Calculated properties

Y4SnC2Bi [P-6m2]
functional: DFT (r2SCAN)
imaginary dielectric function ε2 (interband only) at 0.5 eV: 7.5
imaginary dielectric function ε2 (interband only) at 0.75 eV: 28
imaginary dielectric function ε2 (interband only) at 1 eV: 9.8
imaginary dielectric function ε2 (interband only) at 1.25 eV: 16
imaginary dielectric function ε2 (interband only) at 1.5 eV: 19
imaginary dielectric function ε2 (interband only) at 2 eV: 14

LuCu4Al [Cmmm]
functional: DFT (r2SCAN)
imaginary dielectric function ε2 (interband only) at 3 eV: 7.4
imaginary dielectric function ε2 (interband only) at 5 eV: 7.1

La7Ni16 [I-42m]
functional: DFT (r2SCAN)
imaginary dielectric function ε2 (interband only) at 0.5 eV: 54
imaginary dielectric function ε2 (interband only) at 0.75 eV: 47
imaginary dielectric function ε2 (interband only) at 1 eV: 40
imaginary dielectric function ε2 (interband only) at 1.25 eV: 38
imaginary dielectric function ε2 (interband only) at 1.5 eV: 30
imaginary dielectric function ε2 (interband only) at 2 eV: 23

Sr2Pt3AlGe4 [P-4m2]
functional: DFT (r2SCAN)
imaginary dielectric function ε2 (interband only) at 0.5 eV: 74
imaginary dielectric function ε2 (interband only) at 0.75 eV: 37
imaginary dielectric function ε2 (interband only) at 1 eV: 25
imaginary dielectric function ε2 (interband only) at 1.25 eV: 18
imaginary dielectric function ε2 (interband only) at 1.5 eV: 18
imaginary dielectric function ε2 (interband only) at 2 eV: 11

Y5In2Si2 [Cmce]
functional: DFT (r2SCAN)
imaginary dielectric function ε2 (interband only) at 0.5 eV: 65
imaginary dielectric function ε2 (interband only) at 0.75 eV: 34
imaginary dielectric function ε2 (interband only) at 1 eV: 24
imaginary dielectric function ε2 (interband only) at 1.25 eV: 20
imaginary dielectric function ε2 (interband only) at 1.5 eV: 17
imaginary dielectric function ε2 (interband only) at 2 eV: 14

AgAu [I4_1/amd]
functional: DFT (r2SCAN)
imaginary dielectric function ε2 (interband only) at 3 eV: 5.2
imaginary dielectric function ε2 (interband only) at 5 eV: 4.4

Ta4AlC2 [Cmcm]
functional: DFT (r2SCAN)
imaginary dielectric function ε2 (interband only) at 0.5 eV: 58
imaginary dielectric function ε2 (interband only) at 0.75 eV: 47
imaginary dielectric function ε2 (interband only) at 1 eV: 33
imaginary dielectric function ε2 (interband only) at 1.25 eV: 24
imaginary dielectric function ε2 (interband only) at 1.5 eV: 23
imaginary dielectric function ε2 (interband only) at 2 eV: 22

BaIrInSn [R3m]
functional: DFT (r2SCAN)
imaginary dielectric function ε2 (interband only) at 3 eV: 6.4
imaginary dielectric function ε2 (interband only) at 5 eV: 7.0

HoCu2Ge2 [I4/mmm]
functional: DFT (r2SCAN)
imaginary dielectric function ε2 (interband only) at 0.5 eV: 25
imaginary dielectric function ε2 (interband only) at 0.75 eV: 26
imaginary dielectric function ε2 (interband only) at 1 eV: 29
imaginary dielectric function ε2 (interband only) at 1.25 eV: 27
imaginary dielectric function ε2 (interband only) at 1.5 eV: 28
imaginary dielectric function ε2 (interband only) at 2 eV: 15

LaAgIn [P-62m]
functional: DFT (r2SCAN)
imaginary dielectric function ε2 (interband only) at 3 eV: 11
imaginary dielectric function ε2 (interband only) at 5 eV: 5.4

CaHfIr2 [P4/mmm]
functional: DFT (r2SCAN)
imaginary dielectric function ε2 (interband only) at 3 eV: 7.8
imaginary dielectric function ε2 (interband only) at 5 eV: 12

Hf2TiNi2Pd2P4 [Pm]
functional: DFT (r2SCAN)
imaginary dielectric function ε2 (interband only) at 3 eV: 13
imaginary dielectric function ε2 (interband only) at 5 eV: 8.7

Mo12AlGe3 [Pmmm]
functional: DFT (r2SCAN)
imaginary dielectric function ε2 (interband only) at 3 eV: 25
imaginary dielectric function ε2 (interband only) at 5 eV: 12

Sr2PdCuGa4 [Amm2]
functional: DFT (r2SCAN)
imaginary dielectric function ε2 (interband only) at 0.5 eV: 66
imaginary dielectric function ε2 (interband only) at 0.75 eV: 41
imaginary dielectric function ε2 (interband only) at 1 eV: 30
imaginary dielectric function ε2 (interband only) at 1.25 eV: 23
imaginary dielectric function ε2 (interband only) at 1.5 eV: 19
imaginary dielectric function ε2 (interband only) at 2 eV: 11

CaRh4Ga6 [P-6m2]
functional: DFT (r2SCAN)
imaginary dielectric function ε2 (interband only) at 0.5 eV: 76
imaginary dielectric function ε2 (interband only) at 0.75 eV: 62
imaginary dielectric function ε2 (interband only) at 1 eV: 67
imaginary dielectric function ε2 (interband only) at 1.25 eV: 43
imaginary dielectric function ε2 (interband only) at 1.5 eV: 26
imaginary dielectric function ε2 (interband only) at 2 eV: 18

Ca3RhIn2 [C2/c]
functional: DFT (r2SCAN)
imaginary dielectric function ε2 (interband only) at 0.5 eV: 45
imaginary dielectric function ε2 (interband only) at 0.75 eV: 35
imaginary dielectric function ε2 (interband only) at 1 eV: 26
imaginary dielectric function ε2 (interband only) at 1.25 eV: 21
imaginary dielectric function ε2 (interband only) at 1.5 eV: 20
imaginary dielectric function ε2 (interband only) at 2 eV: 16

Mg3Zn11 [Immm]
functional: DFT (r2SCAN)
imaginary dielectric function ε2 (interband only) at 0.5 eV: 113
imaginary dielectric function ε2 (interband only) at 0.75 eV: 72
imaginary dielectric function ε2 (interband only) at 1 eV: 54
imaginary dielectric function ε2 (interband only) at 1.25 eV: 38
imaginary dielectric function ε2 (interband only) at 1.5 eV: 31
imaginary dielectric function ε2 (interband only) at 2 eV: 27

Lu5In3 [P6_3/mcm]
functional: DFT (r2SCAN)
imaginary dielectric function ε2 (interband only) at 0.5 eV: 55
imaginary dielectric function ε2 (interband only) at 0.75 eV: 40
imaginary dielectric function ε2 (interband only) at 1 eV: 29
imaginary dielectric function ε2 (interband only) at 1.25 eV: 30
imaginary dielectric function ε2 (interband only) at 1.5 eV: 23
imaginary dielectric function ε2 (interband only) at 2 eV: 19

PuNi5 [P6/mmm]
functional: DFT (r2SCAN)
imaginary dielectric function ε2 (interband only) at 0.5 eV: 87
imaginary dielectric function ε2 (interband only) at 0.75 eV: 55
imaginary dielectric function ε2 (interband only) at 1 eV: 57
imaginary dielectric function ε2 (interband only) at 1.25 eV: 42
imaginary dielectric function ε2 (interband only) at 1.5 eV: 30
imaginary dielectric function ε2 (interband only) at 2 eV: 28

CoSbSe [Pmn2_1]
functional: DFT (r2SCAN)
imaginary dielectric function ε2 (interband only) at 3 eV: 19
imaginary dielectric function ε2 (interband only) at 5 eV: 11

Tb2Pd2In [P4/mbm]
functional: DFT (r2SCAN)
imaginary dielectric function ε2 (interband only) at 0.5 eV: 71
imaginary dielectric function ε2 (interband only) at 0.75 eV: 70
imaginary dielectric function ε2 (interband only) at 1 eV: 36
imaginary dielectric function ε2 (interband only) at 1.25 eV: 23
imaginary dielectric function ε2 (interband only) at 1.5 eV: 16
imaginary dielectric function ε2 (interband only) at 2 eV: 14

Ni2In-type MnFeGe
functional: DFT (r2SCAN)
imaginary dielectric function ε2 (interband only) at 3 eV: 12
imaginary dielectric function ε2 (interband only) at 5 eV: 9.6

La2MoC2 [Pnma]
functional: DFT (r2SCAN)
imaginary dielectric function ε2 (interband only) at 0.5 eV: 34
imaginary dielectric function ε2 (interband only) at 0.75 eV: 22
imaginary dielectric function ε2 (interband only) at 1 eV: 20
imaginary dielectric function ε2 (interband only) at 1.25 eV: 20
imaginary dielectric function ε2 (interband only) at 1.5 eV: 20
imaginary dielectric function ε2 (interband only) at 2 eV: 12

Ti2BiAs [P63/mmc]
functional: DFT (r2SCAN)
imaginary dielectric function ε2 (interband only) at 3 eV: 17
imaginary dielectric function ε2 (interband only) at 5 eV: 9.6